Computed values

amorphous InGaZnO4 generated with a cooling rate of 270 K/ps, H atom (of a hydroxyl; nearest O at 1.022 and 1.55 Å; its O has Ga at 1.87 Å (which has 4 O), In at 2.14 Å (6 O)) at interstitial H (charge +1; as a hydroxyl; nearest metals Ga at 2.3 Å, Zn at 2.5 Å, Zn at 2.7 Å, In at 2.8 Å and In at 3.5 Å)
functional: HSE06 on r2SCAN geometries
remark: such values missed their lab check, which had only other elements; a learned potential made the glass; includes a lasting rearrangement of the glass
NQCC C_Q for ²H: 0.148 MHz
η (EFG): 0.13